Calculated properties

1. WPt3 (space group P4/mmm), in the unit cell of WNi3: BEEF-vdW density of states within about 0.2 eV of the Fermi level 0.571 states/eV per atom, mean Fermi velocity 6.238 10⁵ m/s
2. InB3NP3 (space group Pm): HSE12 density of states within about 0.2 eV of the Fermi level 0.111 states/eV per atom
3. HfScLiCuSn4 (space group Pmm2): DFT (PBEsol) density of states within about 0.2 eV of the Fermi level 0.509 states/eV per atom
4. V2Mo3 (space group R-3m): r2SCAN-L density of states within about 0.2 eV of the Fermi level 0.622 states/eV per atom
5. La2Ir3CuGa4 (space group P-4m2), -2% equibiaxial strain in (110): optPBE-vdW density of states within about 0.2 eV of the Fermi level 0.721 states/eV per atom
6. Mo3NbCN3 (space group Amm2): DFT (PBEsol) density of states within about 0.2 eV of the Fermi level 0.383 states/eV per atom
7. 2H-NbSe2 (space group P63/mmc), +4.5% uniaxial strain along [1-100], other dimensions held: rVV10 density of states within about 0.2 eV of the Fermi level 1.056 states/eV per atom, energy relative to the unstrained cell 17.17 meV/atom, uniaxial stress, positive in tension 5.316 GPa
8. La2Li3AlPb4 (space group P-4m2): PBEsol+D3 density of states within about 0.2 eV of the Fermi level 0.144 states/eV per atom
9. Co2RuAl4 (space group R3m): DFT (PBEsol) (remark: doubtful: the average over energy may be far from the value at the Fermi level itself, and can even change the other way) density of states within about 0.2 eV of the Fermi level 0.682 states/eV per atom
10. ordered Sr0.25Ca0.75Au (space group P3m1): DFT-LDA density of states within about 0.2 eV of the Fermi level 0.489 states/eV per atom
11. YLuAu6 (space group Pmm2), ε_[001] = +0.75%, uniaxial: HSE06 hybrid DFT density of states within about 0.2 eV of the Fermi level 0.291 states/eV per atom, energy relative to the unstrained cell 0.434 meV/atom, uniaxial stress, positive in tension 0.814 GPa
12. Pt5Cu (space group P4/mmm): DFT-LDA density of states within about 0.2 eV of the Fermi level 1.585 states/eV per atom
13. 1T-NbS2 (space group P-3m1), +2% uniaxial strain along [11-20], other dimensions held: r2SCAN+D3(BJ) density of states within about 0.2 eV of the Fermi level 0.628 states/eV per atom, mean Fermi velocity 4.397 10⁵ m/s, energy relative to the unstrained cell 3.575 meV/atom, uniaxial stress, positive in tension 3.127 GPa
14. TiVN2 (space group R-3m), -1.5% equibiaxial strain in (0001): DFT (PBEsol) density of states within about 0.2 eV of the Fermi level 0.575 states/eV per atom, energy relative to the unstrained cell 7.325 meV/atom, mean in-plane stress, positive in tension -8.664 GPa
15. HfFe2In (space group P4/mmm), on the lattice of TiFe2In: HSE06 hybrid DFT density of states within about 0.2 eV of the Fermi level 0.333 states/eV per atom, spin polarisation near the Fermi level -15.41 %, largest spin moment on one atom 2.164 μB
16. TaMo2Si2C5 (space group P3m1): revTPSS density of states within about 0.2 eV of the Fermi level 0.461 states/eV per atom
17. Hf5RhRu4 (space group P4/mmm), -2% equibiaxial strain in (001): mBEEF (remark: doubtful) density of states within about 0.2 eV of the Fermi level 0.438 states/eV per atom
18. CoIr2Ge4 (space group C2/m): r2SCAN meta-GGA density of states within about 0.2 eV of the Fermi level 0.317 states/eV per atom, spin polarisation near the Fermi level -11.69 %, largest spin moment on one atom 0.730 μB
19. HgSnBi2 (space group Pmmn): optB88-vdW density of states within about 0.2 eV of the Fermi level 0.485 states/eV per atom
20. Ag2CuIn (space group P4/mmm): MGGAC density of states within about 0.2 eV of the Fermi level 0.277 states/eV per atom
21. MnPd3Ag4 (space group Immm): BEEF-vdW density of states within about 0.2 eV of the Fermi level 0.333 states/eV per atom, spin polarisation near the Fermi level -23.11 %, largest spin moment on one atom 4.084 μB
22. Ta2CrRu (space group Fm-3m): TM density of states within about 0.2 eV of the Fermi level 0.274 states/eV per atom, mean Fermi velocity 4.684 10⁵ m/s
23. Y3PdIn5 (space group P-62m), ε_[1-100] = +0.75%, uniaxial: r2SCAN+SOC density of states within about 0.2 eV of the Fermi level 0.291 states/eV per atom, energy relative to the unstrained cell 0.428 meV/atom, uniaxial stress, positive in tension 0.750 GPa
24. Nb5Pb (space group Cmmm), shear strain of +3.6% between the [001] and [100] directions: DFT (PBEsol) density of states within about 0.2 eV of the Fermi level 0.845 states/eV per atom, energy relative to the unstrained cell 6.106 meV/atom, shear stress 2.983 GPa